Calculated properties

* BaSr2O3 (P-3m1), P-3m1 order with 17% unlike pairs: PBE (remark: doubtful: it includes the strain energy of another functional's geometry) energy difference ΔE with respect to the P3̄m1 arrangement having 33% dissimilar-atom pairs -0.367 meV atom⁻¹
* Nd₃CoAlS₇ (#173): PBE volume 21.7 A^3/atom
* Pb₂GeSe₃ (#156), P3m1 order with 33% unlike pairs: PBEsol ΔEf -0.42 eV/atom
* hcp elemental silver (#194), -1.2% biaxial strain in the (10-10) plane: PBEsol min. optical phonon freq. at Γ (imag. as negative) 74.59 cm⁻¹
* TiTaSi₄ (#11), -0.5% biaxial strain in the (001) plane: PET-OMAD-S (machine-learned potential) volume 14.2 A^3/atom
* 2H-tungsten disulphide: rev-vdW-DF2 min. optical phonon freq. at Γ (imag. as negative) 26.40 cm⁻¹
* Mg₄Cu₄S₅Se₃ (#160): PBEsol theoretical density 3.752 g/cm^3, average nearest-neighbor distance 2.336 Å, lattice constant a 3.856 Å, lattice constant c 77.19 Å, average distance from the Cu site to its 4 nearest neighbors 2.308 Å
* ordered HfGe₀.₅Sn₀.₅ (#160): PBE C13 76.61 GPa, C33 169.5 GPa, C44 69.64 GPa, ν (Hill average) 0.302, polycrystalline longitudinal elastic wave velocity vl 3.783 km/s, transverse acoustic velocity vT in polycrystalline form 2.013 km/s
* ordered Na₀.₈Li₀.₂Br (#139), -0.5% uniaxial strain along [001]: PBE (remark: without LO-TO splitting) ω_max(Γ) 234 cm⁻¹
* trigonal Te (P3121), +1.5% biaxial strain in the (0001) plane: PBE (remark: doubtful: the gap is so narrow that the bands may be crossed or inverted) calculated lowest direct bandgap 0.125 eV [measured: unstrained Te (P3121): band gap = 0.33 eV (298 K)]
* ordered CsCl₀.₆Br₀.₄ (#65), +2% uniaxial strain along [010], other dimensions held: vdW-DF-cx E_strained − E_unstrained 1.457 meV atom⁻¹, uniaxial tensile stress (negative in compression) 0.636 GPa
* nickel monosilicide (#59): MS2 electronic density of states near the Fermi level (within about 0.2 eV) 0.259 states/eV per atom, Fermi velocity averaged over the Fermi surface 6.020 10⁵ m/s